[SevenNet-0 (machine-learned potential)] N2ScY in C2/m, uniaxial strain ε = +0.8% along [100]: cell volume per atom = 13.3 Å³/atom
[PET-MAD-S 1.6 (machine-learned potential)] Ga5SbN4As2 in P3m1: wavenumber of the lowest-lying optical phonon at the Brillouin zone centre (negative if imaginary) = 23.82 cm^-1
[optB88-vdW] B2 CdSc: bulk modulus B = 72 GPa
[SevenNet-l3i5+D3(BJ) (machine-learned potential)] Bi3Se4Br in C2/m, +1.6% uniaxial strain along [010], other dimensions held: ΔE vs. the undeformed cell = 1.458 meV per atom, applied uniaxial stress (σ > 0 for tension) = 1.016 GPa